Crystal; Symmetry; Method; Remark; Result
O3-NaScO2; R-3m; G₀W₀@r2SCAN; -; calculated excess of the least direct gap over the band gap by G0W0, before the exciton 0.70 eV
RbYP4O12; C2/c; HSE; -; calculated least direct gap 7.62 eV
skutterudite Sn3Ir2S3; R-3; r2SCAN's bands fitted to HSE06's (with spin-orbit coupling); -; band gap of the bands used, in HSE06 with spin-orbit coupling 1.34 eV
Sr2FePdO6; R-3; r²SCAN; -; net magnetic moment 0.00 μB per atom
Sc4Ga2O; I4/mmm; r²SCAN; "without scattering by electrons; metallic, and in good metals electrons carry most of the heat; the lattice part leaves out scattering by electrons, so may be too high"; "lattice thermal conductivity along a at 300 K by the Boltzmann equation in r2SCAN 8.36 W/(m K); lattice thermal conductivity along b at 300 K by the Boltzmann equation in r2SCAN 8.36 W/(m K); lattice thermal conductivity along c at 300 K by the Boltzmann equation in r2SCAN 2.85 W/(m K); mean lattice thermal conductivity with one isotope of each element at 300 K by the Boltzmann equation in r2SCAN 6.57 W/(m K); lattice thermal conductivity in its best direction at 300 K by the Boltzmann equation in r2SCAN 8.36 W/(m K)"
layered perovskite Sr2VO4; -; r²SCAN; -; formation energy -3.06 eV per atom
Ba3O; Cmme; r²SCAN; -; formation energy -1.38 eV per atom
MgNbFe4; F-43m; r²SCAN; -; "largest atomic moment 2.36 μB; magnetisation 1.03 T; size of the spin polarisation at Fermi level 41 %"
(20-1)-oriented Zn2Sn2AsP3 surface; C2; r²SCAN; may be polar; surface energy 0.94 J/m²
RbBa2Bi2O7; I4/mmm; r²SCAN; -; "shear modulus 54 GPa; Young's modulus 137 GPa"
delafossite AgInO2; R-3m; the Bethe-Salpeter equation for an X-ray absorption spectrum (on r2SCAN's bands); -; cross-section at the first peak of the O K edge by the Bethe-Salpeter equation 1.20 Mb
Y2NiGaGe5; Amm2; PBEsol with the coupling to phonons; -; Sommerfeld coefficient γ 12.22 mJ/(mol K²)